formula & space group & case & functional & remark & E_surf [J m-2] \\
\hline
Ba3In4Ge2 & C2/m & (010) surface, 4.8 Å thick film & HISS & doubtful: it includes the strain energy of another functional's geometry & 0.66 \\
PtNi2 & I41/amd & (001) surface, 22.0 Å film & r2SCAN & - & 2.07 \\
NdNiSb2 & P4/nmm & (100) surface, 4.3 Å film & PBEsol & - & 0.86 \\
Ag2SiSeTe2 & Cmc21 & (010) surface, 7.4 Å film & LDA & doubtful: it includes the strain energy of another functional's geometry & 0.22 \\
Ti2Cr2CN3 & R-3m & (11-20) surface, 5.9 Å thick film & r2SCAN & doubtful: it includes the strain energy of another functional's geometry & 2.77 \\
HfTaN & P4/nmm & (100) surface, 4.9 Å thick film & r2SCAN+D3(BJ)+SOC & doubtful: it includes the strain energy of another functional's geometry & 3.02 \\
GeSiC & I41md & (110) surface, 4.7 Å thick film & r2SCAN & - & 1.12 \\
Fe2PtNi & I4/mmm & (100) surface, 3.6 Å film & HSE06 & doubtful: it includes the strain energy of another functional's geometry & 2.04 \\
PbSnSSe & R-3m & (10-10) surface, 3.6 Å thick film & WC & doubtful: it includes the strain energy of another functional's geometry & 0.52 \\
ScNi8P2 & C2/m & (001) surface, 13.4 Å thick film & PBEsol & - & 2.17 \\
NbIr8 & I4/mmm & (110) surface, 5.8 Å thick film & r2SCAN & - & 2.98 \\
Sc4O & Cmce & (110) surface, 5.6 Å thick film & HSE06 & doubtful: it includes the strain energy of another functional's geometry & 1.44 \\
IrNiSi & P4/nmm & (001) surface, 11.9 Å thick film & LDA & doubtful: it includes the strain energy of another functional's geometry & 2.57 \\
Ca3Pt2In3 & P-62m & (10-10) surface, 12.7 Å thick film & PET-OMat-S (machine-learned potential) & - & 0.75 \\
PbCdSnTe3 & Imm2 & (010) surface, 6.3 Å film & PBEsol & - & 0.17 \\
Sc4IrNi2 & R-3m & (0001) surface, 14.4 Å film & r2SCAN & - & 1.03 \\
TaAu5 & C2/m & (100) surface, 6.0 Å thick film & vdW-DF3-opt1 & doubtful: it includes the strain energy of another functional's geometry & 1.22 \\
ZrSnS4 & Imma & (110) surface, 5.1 Å thick film & LDA & doubtful: it includes the strain energy of another functional's geometry & 0.49 \\
FrRbMnF6 & F-43m & (110) surface, 12.5 Å thick film & PBEsol & - & 0.13 \\
KMnCl3 & P4/mbm & (100) surface, 6.9 Å thick film & HSE06 & not the ground state & 0.12 \\
KTlSe2 & I4/mcm & (101) surface, 13.2 Å film & WC & doubtful: it includes the strain energy of another functional's geometry & 0.35 \\
KNa2VO4 & I-42m & (100) surface, 5.7 Å thick film & PET-OMat-S+D3(BJ) (machine-learned potential) & - & 0.64 \\
KHBr2 & P63/mmc & (11-20) surface, 7.7 Å film & HSE06 & - & 0.11 \\
Ca4Mg & I4/m & (110) surface, 13.6 Å thick film & HSE06 & doubtful: it includes the strain energy of another functional's geometry & 0.50 \\